Computed values

We ran PBEsol on HSE06 geometries on a Fe-for-Ga substitution neighboring an O-for-N substitution (Fe_{Ga}–O_{N}) in wurtzite GaN (charge 0, spin 2, about Cs symmetry, nucleus: Ga with 4 N at 1.92 to 1.96 Å, 3.12 Å from the atom with the most spin, mean of 2 alike) (remark: the isotropic part lacks core polarization) and found that its gallium-69 contact hyperfine constant is 12.9 MHz and its ⁶⁹Ga anisotropic hyperfine parameter b (A∥ = a + 2b) is 1.05 MHz.